Simulation summary

Formula  Space group  System  Functional  Remark  Result
orthorhombic Sn3Si2C3  #42  -  vdW-DF2  -  cell volume per atom 20.3 Å³ per atom
tetragonal La2Co2O3S2  #139  -  HSE06  not the ground state; doubtful  calculated energy band gap 1.33 eV
ScInAl2N4  R3m  +1.5% biaxial strain in the (0001) plane  r2SCAN  -  cell volume per atom 10.4 Å³ per atom
tetragonal RuPt2Zn  #119  -  rev-vdW-DF2  -  electronic DOS in a window of about ±0.2 eV centered on the Fermi energy 1.039 states/eV per atom; ⟨vF⟩ 1.977 10⁵ m/s
tetragonal Mg4Zn2GeO8  #139  -  r2SCAN  -  electron effective mass 0.31 m_0
triclinic GaPSSe3  #1  -  PBEsol  without LO-TO splitting  top zone-centre optical mode 501 cm⁻¹
tetragonal LaCoAs  #109  -  r2SCAN  -  electronic DOS in a window of about ±0.2 eV centered on the Fermi energy 0.192 states/eV per atom; spin polarisation of the electronic states near the Fermi level -5.74 %; maximum spin magnetic moment on a single atom 1.501 μB
hexagonal AlInO3  #194  -  r2SCAN  -  cell volume per atom 11.8 Å³ per atom
monoclinic PbCdBr2I2  #12  -  LDA  -  hole conductivity effective mass (directional harmonic mean) 0.648 m_0; Voigt–Reuss–Hill shear modulus 8.59 GPa; isotropic Young's modulus in the Voigt–Reuss–Hill (VRH) scheme 22.32 GPa; Voigt-Reuss-Hill Poisson ratio ν_VRH 0.299
monoclinic Cu2AgNi3O6  #12  -  HSE06  doubtful  magnetization M 0.25 μB per atom
Y2ZrC3  I4/mmm  -  MACE-MPA-0 (machine-learned potential)  -  elastic constant C44 80.19 GPa; Voigt-Reuss-Hill Poisson ratio ν_VRH 0.260; polycrystalline longitudinal elastic wave velocity vl 6.572 km/s; transverse sound velocity vt of the polycrystalline aggregate 3.743 km/s; θD from elastic constants 498.3 K
Ir3Ga2Al  P4/mmm  -0.75% biaxial strain in the (001) plane  TM  -  cell volume per atom 13.6 Å³ per atom
hexagonal TiAs  #187  -3% isotropic strain within the (0001) plane  HSE12s  -  cell volume per atom 16.5 Å³ per atom
trigonal TiSi2C3  #156  -  r2SCAN  without LO-TO splitting  top zone-centre optical mode 834 cm⁻¹
cubic HfV4W  #216  -  LAK  -  electronic DOS in a window of about ±0.2 eV centered on the Fermi energy 1.676 states/eV per atom
tetragonal SrMg2ZnGa  #107  -  LDA  -  cell volume per atom 22.5 Å³ per atom